Computed values

With r2SCAN+rVV10, we obtain for InMe3 adsorbed on dried amorphous SiO2, with strained, exposed Si and 1.4 free OH per nm² (associative (non-dissociative) adsorption at 0.69 nm⁻²) (remark: one small patch, and a learned potential made the glass; the surface is metastable, as it has a lower form; at best metastable, as a reacted form is lower in r2SCAN+rVV10) an energy cost of deforming the surface to its adsorbed geometry of 0.03 eV, a deformation energy of the adsorbate of 0.06 eV, an interaction energy between the distorted adsorbate and distorted surface of -0.93 eV and a change in nonlocal dispersion energy on adsorption of -0.34 eV.